Simulation summary

- MgLaGa$_2$Al (space group I$\bar{4}$m2): MACE-MPA-0 (machine-learned potential) atomic volume 21.6 Å³ per atom
- β-ThSi$_2$(11$\bar{2}$0) surface, 12.3 Å thick film: DFT (PBEsol) electron work function 3.73 eV
- MnTiF$_6$ (space group R$\bar{3}$), neutral Ti monovacancy, supercell of 32 atoms: r2SCAN meta-GGA total magnetic moment per cell 16 μ_B, maximum local spin moment 4.067 μ_B
- VS(11$\bar{2}$0) surface (space group P$\bar{6}$m2), 9.3 Å thick film: DFT-LDA electron work function 4.23 eV